Simulation summary

TaO2 (C2/m) by r²SCAN+rVV10 -> density 10.36 g/cm³, energy above competing phases 26 meV/atom, cohesive energy 7.59 eV/atom [experiment: TaO2 (phase not stated): density 10 g/cm³ (tetragonal)]